## Sn$_{2}$PtS$_{4}$Se$_{2}$, neutral vacant Sn site (VSn) (next to 3 S and 3 Se) in a sheet, 27-atom supercell, elemental reference states
DFT (PBEsol) results
E$_{form}$: 2.96 eV